{"formula": "PtTlBi", "sg": "F-43m", "case": "wavelength: 633, thickness: 10", "xc": "PBEsol, for the best-conducting or the mean polarisation", "lowest plasmon energy ħω_p (highest-conductivity or averaged polarization) [eV]": 11.03}
{"formula": "Nd2SbTe", "sg": "P4/mmm", "xc": "r2SCAN+rVV10", "E_f [eV atom⁻¹]": -1.6}
{"formula": "CaZnAsH", "sg": "P4/nmm", "xc": "G0W0 with spin-orbit coupling", "calculated electronic band gap [eV]": 1.9}
{"formula": "KNa2BP2", "sg": "P42/mnm", "xc": "r2SCAN+rVV10", "calculated smallest valence-to-conduction band separation at the same k-point [eV]": 2.63}